DFT results

| crystal | system | method | remark | entropy of sublimation at 298 K and 1 bar [J/(mol K)] |
|---|---|---|---|---|
| solid C10H24Cl2GeN6 (SMILES CN(C)C(=[N][Ge]([Cl])([Cl])[N]=C(N(C)C)N(C)C)N(C)C) | molecular solid crystallizing in P21/c, primitive cell containing 4 formula units | rev-vdW-DF2 | this method missed its lab check on differences between like compounds; probably too high, as the crystal has no thermal expansion or disorder | 249 |
| solid W(C9H14N2)(CO)5 (C9H14N2 has SMILES C=CCN1[C-]=[N+](CC=C)CC1) | molecular solid crystallizing in P21/c, primitive cell containing 4 formula units | rev-vdW-DF2 | this method missed its lab check on differences between like compounds; probably too high, as the crystal has no thermal expansion or disorder | 265 |
| sublimation Ga2(C4H11OSi)2(CH2SiMe3)4(s) → Ga2(C4H11OSi)2(CH2SiMe3)4(g) (C4H11OSi has SMILES C[Si](C)(C)C[O-], CH2SiMe3 has SMILES C[Si](C)(C)[CH2-]) | molecular solid crystallizing in P-1, primitive cell containing 2 formula units | rev-vdW-DF2 | this method missed its lab check on differences between like compounds; probably too high, as the crystal has no thermal expansion or disorder | 303 |